r2SCAN+rVV10 gives Pd3 Pt1 Si4 Zr4 [Pm] (remark: doubtful: it includes the strain energy of another functional's geometry) an energy of formation of -1.11 eV per atom.
MACE-MPA-0 (machine-learned potential) gives Ti1 W2(11-20) surface [P-3m1] (4.4 Å thick) a surface energy of 2.61 J/m².